Calculated properties

Within HSE06 + spin-orbit coupling, hole-type charge carriers in Ba2 P1 Sb1 Sn1 (P2<sub>1</sub>/m) is found to have a highest power factor over relaxation time (300 K) of 6.2 ×10¹⁰ W/(m K² s), a highest power factor over relaxation time (600 K) of 12 ×10¹⁰ W/(m K² s) and a highest power factor over relaxation time (900 K) of 16 ×10¹⁰ W/(m K² s).